At the r2SCAN meta-GGA level, a neutral Mn-on-Li antisite in LiMnPO5 (P-1) (32-atom cell) shows a total spin moment m_s of the cell of 4 Bohr magnetons and a maximum site-projected spin moment of 4.147 Bohr magnetons. According to PBEsol+DMFT, substitutional Ba on the Sr site (BaSr) in SrCuW₂O₈ (P-1, no. 2) (on 1 of 4 sublattice sites) has a maximum long-time d-shell magnetic moment in the paramagnetic phase of 0.908 Bohr magnetons and a maximum instantaneous local moment of a d shell of 0.969 Bohr magnetons. According to HSE06 hybrid DFT, HfTaCr (Imma) has an average volume per atom of 17.2 Å3/atom. At the r²SCAN+D3(BJ) level, a sheet of Hf2ZrTaS8 (C2/m) (1 layer) shows an E_form of -1.62 eV per atom. At the r²SCAN+D3(BJ)-ATM level, a neutral Ag vacancy in BeAgVO4 (I-4) (35-atom cell) shows a total spin moment m_s of the cell of 1 Bohr magnetons and a maximum site-projected spin moment of 0.143 Bohr magnetons. According to r2SCAN meta-GGA, the neutral O vacancy (VO) (6-fold site) in a sheet of H₂Cd₂O₃ (28 atoms per supercell, pure elements as reference) has an energy of formation of 3.55 eV. According to PET-OMat-S (machine-learned potential), a neutral H interstitial in Ca3La2 (R-3m) (35-atom cell, Ca-rich) has an energy of formation of -0.74 eV. At the vdW-DF-cx level, Ti₃VTe₈ (R-3m, no. 166) (remark: doubtful: it includes the strain energy of another functional's geometry) shows an E_form of -0.60 eV per atom.